Task: estimate the HSE06 ΔSCF on r2SCAN+rVV10 geometries result for a Hf atom (in C2H6HfN; bonded to N, and to 4 O of the surface) of the adsorbed product of the step O-H* + (O)2Hf(NMe2)2* → (O)3Hf(NMe2)* + HNMe2 (earlier: Hf(NMe2)4 binds at O-H and loses NMe2 as HNMe2, then the grafted group loses NMe2 as HNMe2 to another O-H) on hydroxylated monoclinic HfO2(001), with 7.6 bridging OH per nm² (coverage 0.95 per nm²) (remark: its lab check passed, but had no case like this; the product may have lower forms; less sure for a transition metal in a compound).
Answer: Hf 4f7/2 core-level shift with respect to the substrate line -0.97 eV

Task: estimate the PBEsol ΔSCF on r2SCAN+rVV10 geometries result for a Hf atom (bonded to 4 Cl, and to 2 Ta of the surface) of intact adsorbed HfCl4 on bare Ta(110) slab (surface coverage 0.81 nm⁻²) (remark: not checked against measurements; partly dissociated, with a bond stretched by over 18%; less sure for a transition metal in a compound).
Answer: E_B(Hf 4f7/2) + Φ(adsorbate-free surface) − E_B(Hf 4f7/2 of Hf bonded to 4 Cl in gas-phase HfCl4) -3.98 eV

Task: estimate the HSE06 ΔSCF on r2SCAN+rVV10 geometries result for a Hf atom (bonded to 4 Cl, and to 2 O of the surface) of intact adsorbed HfCl4 on hydroxylated (0001)-oriented α-Al2O3 slab with 5.1 singly coordinated and 5.1 bridging OH groups per nm² (surface coverage 0.73 nm⁻²) (remark: not checked against measurements; a bond of the surface opens; less sure for a transition metal in a compound).
Answer: Hf 4f7/2 CLS relative to Hf coordinated to 4 Cl in an isolated HfCl4 molecule -0.60 eV

Task: estimate the HSE06 ΔSCF on r2SCAN+rVV10 geometries result for a Hf atom (in Cl5H5HfN3Si2; bonded to 3 N, and to 4 N of the surface) of the adsorbed product of the step Hf-N-H* + Si2Cl6 → Hf-N-Si(SiCl3)Cl2* + HCl (earlier: HfCl4 binds at N-H and loses Cl as HCl, then NH3 replaces the grafted group's Cl with NH2, releasing HCl (three times); SiCl3 = trichlorosilyl) on (0001)-oriented β-Si3N4 with surface concentrations of 6.0 × 10¹⁴ NH2/cm² and 6.0 × 10¹⁴ NH/cm² (surface coverage 0.67 nm⁻²) (remark: not checked against measurements; the product may have lower forms; less sure for a transition metal in a compound).
Answer: Hf 4f7/2 CLS relative to Hf coordinated to 4 Cl in an isolated HfCl4 molecule -4.88 eV

Task: estimate the r2SCAN ΔSCF on r2SCAN+rVV10 geometries result for a Hf atom (bonded to 3 N and 5 C) of intact adsorbed HfCp(NMe2)3 on bare Cu(100) slab (surface coverage 0.99 nm⁻²) (remark: not checked against measurements; less sure for a transition metal in a compound).
Answer: core-level Hf 4f7/2 binding-energy shift (relative to Hf bonded to 3 N and 5 C in gaseous HfCp(NMe2)3, after adding the adsorbate-free surface's work function) 0.52 eV, initial-state part of the Hf 4f7/2 shift (relative to Hf bonded to 3 N and 5 C in gaseous HfCp(NMe2)3, after adding the adsorbate-free surface's work function) 2.77 eV and final-state (screening) part of the Hf 4f7/2 shift (relative to Hf bonded to 3 N and 5 C in gaseous HfCp(NMe2)3, after adding the adsorbate-free surface's work function) -2.25 eV

Q: What does HSE06 ΔSCF on r2SCAN+rVV10 geometries give for a Hf atom (in Cl3Hf; bonded to 3 Cl, and to 3 O of the surface) of the adsorbed product of the step HfCl4 → HfCl3* + Cl* on bare α-quartz SiO2(0001) surface closed by Si–O–Si bridges (surface coverage 0.70 nm⁻²) (remark: not checked against measurements; the product may have lower forms; less sure for a transition metal in a compound)?
A: The Hf 4f7/2 CLS relative to Hf coordinated to 4 Cl in an isolated HfCl4 molecule is -1.19 eV.